When the etch step (*O)2SiF(OH) + HF(g) → (*O)SiF2(OH) + *OH (HF breaking the Si-O back bond) on amorphous SiO2 surface with an OH density of 4.1 nm⁻² (site with one Si atom initially bonded to one F (1.59 Å) and three O (1.59, 1.61, 1.63 Å), 1.45 nm² surface cell) is calculated with transition-state theory on rev-vdW-DF2//r²SCAN+rVV10 (remark: r2SCAN+rVV10 missed its lab check on barriers; a higher saddle may lie on the way; one patch of a glass that a learned potential made; one site of one small amorphous model; the reference surface relaxed to a lower form; the surface is metastable, as it has a lower form), the log10 of the rate of crossing the barrier in s⁻¹ (from the gas at 1 Torr, per free site, 250 °C) is -1.6, the log10 of the rate of crossing the barrier in s⁻¹ (from the gas at 1 Torr, per free site, 600 °C) is 0.1, the log10 of the rate constant of crossing the barrier in s⁻¹ (from the adsorbed state, 25 °C) is -5.5, the log10 of the rate constant of crossing the barrier in s⁻¹ (from the adsorbed state, 250 °C) is 2.1 and the log10 of the rate constant of crossing the barrier in s⁻¹ (from the adsorbed state, 600 °C) is 6.1.
We ran transition-state theory on rev-vdW-DF2//r²SCAN+rVV10 on the etch step (*Si)GeH2F + HCl(g) → *SiH + GeH2ClF(g) (HCl breaking the last Ge-Si back bond) on Si(111):H (1 H per top Si) (periodic slab with a lateral area of 1.15 nm²) (remark: r2SCAN+rVV10 missed its lab check on barriers) and found that its log10 of the rate of crossing the barrier in s⁻¹ (from the gas at 1 Torr, per free site, 25 °C) is -16.5, its log10 of the rate of crossing the barrier in s⁻¹ (from the gas at 1 Torr, per free site, 250 °C) is -8.5, its log10 of the rate of crossing the barrier in s⁻¹ (from the gas at 1 Torr, per free site, 600 °C) is -4.1, its log10 of the rate constant of crossing the barrier in s⁻¹ (from the adsorbed state, 25 °C) is -11.5, its log10 of the rate constant of crossing the barrier in s⁻¹ (from the adsorbed state, 250 °C) is -1.6 and its log10 of the rate constant of crossing the barrier in s⁻¹ (from the adsorbed state, 600 °C) is 3.7.
When the reaction H2O(g) → OH* + H* (dissociative adsorption) at neighbouring atoms of two dimers in one row (bare Ge and bare Ge) on adsorbate-free Si(001)-(2×1) (2.36 nm² slab cell) is calculated with transition-state theory on rev-vdW-DF2//r²SCAN+rVV10 (remark: r2SCAN+rVV10 missed its lab check on barriers; a state with two lone dangling bonds may have a lower, spin-polarized form), the log10 of the rate of crossing the barrier in s⁻¹ (from the gas at 1 Torr, per free site, 400 °C) is 0.6, the log10 of the rate of crossing the barrier in s⁻¹ (from the gas at 1 Torr, per free site, 600 °C) is 1.0, the log10 of the rate of crossing the barrier in s⁻¹ (from the gas at 1 Torr, per free site, 800 °C) is 1.3 and the log10 of the rate of crossing the barrier in s⁻¹ (from the gas at 1 Torr, per free site, 1000 °C) is 1.5.